We ran r2SCAN+rVV10 on SnS2O6F2 [P21/c] and found that its nearest-neighbour bond length d(S–O) is 1.43 Å, its nearest-neighbour bond length d(S–F) is 1.57 Å and its nearest-neighbour bond length d(Sn–O) is 2.31 Å.